Computed values

crystal	space group	system	theory	remark	result
monoclinic Sc4Ni4GaSi3	P2/m	-	DFT-HSE06	-	near-Fermi-level density of states (DOS, window half-width ≈ 0.4 eV) 0.501 states/eV per atom; mixing enthalpy with respect to Imma ScNiGa and Imma ScNiSi 4.658 meV atom⁻¹
(001) monoclinic CaIn3Bi2 surface	C2/c	17.9 Å thick	HSE12	doubtful: it includes the strain energy of another functional's geometry	specific surface energy 0.38 J/m2
monoclinic In3SbS6	P21/m	-	DFT-PBEsol	without LO-TO splitting	top zone-centre optical mode 340 cm-1
InAu2Sb	Pmmn	(100) surface, 8.7 Å film	DFT-PBEsol	-	specific surface energy 0.75 J/m2